Calculations on SrMnCl4 (space group P2/c, monoclinic) with r2SCAN+U+rVV10 yield a magnetic moment of 0.0 μB/atom.
With HSEsol, we obtain for Cd3ZnTe4 (space group P-43m, cubic) a magnetic moment of 0.0 μB/atom.
With DFT (r2SCAN), we obtain for UNi4Pt (space group F-43m, cubic) a magnetic moment of 0.0 μB/atom.
With HSEsol, we obtain for AgCu2SbTe4 (space group I-42m, tetragonal) a magnetic moment of 0.0 μB/atom.